Calculated properties

r²SCAN run on (010)-oriented orthorhombic Fe3 O3 Se2 Sr2 surface [Pbam], top layer Se, then Sr finished: moment within spheres of topmost atoms (Fe) = 3.14 μB
r2SCAN+rVV10 with HSE06 band edges run on orthorhombic Ge2 S1 Se1 [Pmc2_1], As_Ge, 2b position, fractional coordinates 0.5, 0.36, 0.25, optimal growth conditions for forming the defect (remark: further charges may be stable) finished: formation energy with Fermi level at valence band top (charge +1) = 0.26 eV, formation energy with Fermi level at valence band top (charge 0) = 1.29 eV, formation energy with Fermi level at valence band top (charge -1) = 2.18 eV